First-principles data

Ge₂HfPt (P4/nmm) was studied in HSE, where its ΔHf equals -0.63 eV atom⁻¹.
BeAg2Br4 (I-42m) was studied in PET-OMAD-S (machine-learned potential), where its ΔHf equals -0.70 eV atom⁻¹.
CoFe₂Zn (P4mm) was studied in PET-OMat-S (machine-learned potential) (remark: doubtful: it relaxed to a cell whose proportions differ from the given one's by over 8%), where its ΔHf equals 0.01 eV atom⁻¹.
Within WC, GeLaNiSn₂ (I4mm) is found to have a ΔHf of -0.61 eV atom⁻¹.
Within r2SCAN+D3(BJ), Ga₃Pd₂ (P3̄m1) is found to have a ΔHf of -0.55 eV atom⁻¹.
In₂O₂SnTi₅ (I4/mmm) was studied in r2SCAN+D3(BJ), where its ΔHf equals -1.08 eV atom⁻¹.
Within GGA-PBEsol, IrMgRhTi (F4̄3m) is found to have a ΔHf of -0.74 eV atom⁻¹.
Zn2CdO3 (Immm) was studied in MACE-MPA-0 (machine-learned potential), where its ΔHf equals -1.30 eV atom⁻¹.
MgScPt (Cmcm) was studied in r2SCAN+SOC, where its ΔHf equals -0.94 eV atom⁻¹.
CaO₄Zn₃ (Amm2) was studied in SevenNet-0 (machine-learned potential), where its ΔHf equals -1.76 eV atom⁻¹.
MgNOSc (Pmma) was studied in HSE, where its ΔHf equals -2.33 eV atom⁻¹.
As₄Hf₃Mg (Pm3̄m) was studied in WC, where its ΔHf equals -0.88 eV atom⁻¹.
Within RPA@r2SCAN, W2Mo4C5Si (P3m1) is found to have a ΔHf of -0.11 eV atom⁻¹.
Within N12, AsNbP (C2/m) is found to have a ΔHf of -0.74 eV atom⁻¹.
Within r2SCAN-L, MoNiSi2 (P4/nmm) is found to have a ΔHf of -0.40 eV atom⁻¹.
Within SevenNet-0 (machine-learned potential), Co₂LaMn (R3̄m) is found to have a ΔHf of -0.05 eV atom⁻¹.
Within MACE-MPA-0 (machine-learned potential), Ag3In2Ge (P6/mmm) is found to have a ΔHf of 0.14 eV atom⁻¹.
Within HSE, BaSr3O8 (Imm2) is found to have a ΔHf of -1.87 eV atom⁻¹.
CaNi₂PdZn₂ (P3̄m1) was studied in RPA@r2SCAN, where its ΔHf equals -0.26 eV atom⁻¹.
TaRh2 (Cmcm) was studied in vdW-DF-C09 (remark: doubtful: it includes the strain energy of another functional's geometry), where its ΔHf equals -0.46 eV atom⁻¹.
Within GGA-PBEsol, NaAcPb2Se4 (I4/mmm) is found to have a ΔHf of -1.13 eV atom⁻¹.
Rh3Pt (Pm-3m) was studied in WC, where its ΔHf equals -0.02 eV atom⁻¹.
Within r2SCAN-L, CoGe₄Ni (R3̄m) (remark: doubtful: it includes the strain energy of another functional's geometry) is found to have a ΔHf of -0.07 eV atom⁻¹.
Within LDA, Hg₃Se₅Zn₂ (R3m) (remark: doubtful: it includes the strain energy of another functional's geometry) is found to have a ΔHf of -0.34 eV atom⁻¹.
InGa3As2Sb2 (Amm2) was studied in GGA-PBEsol, where its ΔHf equals -0.15 eV atom⁻¹.
MgHf3N4 (Pm-3m) was studied in AM05, where its ΔHf equals -1.71 eV atom⁻¹.
Ge₄Pb₃Si₄Sn (P1) was studied in WC (remark: doubtful: it includes the strain energy of another functional's geometry), where its ΔHf equals 0.22 eV atom⁻¹.
Within TM, KSbSn (P3m1) is found to have a ΔHf of -0.35 eV atom⁻¹.
Al₂CaMg₂ (I4/mmm) was studied in r²SCAN, where its ΔHf equals -0.13 eV atom⁻¹.
Within SevenNet-l3i5 (machine-learned potential), Si₃Sn₂ (Imm2) is found to have a ΔHf of 0.16 eV atom⁻¹.
MoTiZn₄ (P4/mmm) was studied in MACE-MPA-0 (machine-learned potential) (remark: doubtful: it relaxed to a cell whose proportions differ from the given one's by over 8%), where its ΔHf equals -0.04 eV atom⁻¹.
LiScTe₂ (R3m) was studied in r²SCAN, where its ΔHf equals -1.37 eV atom⁻¹.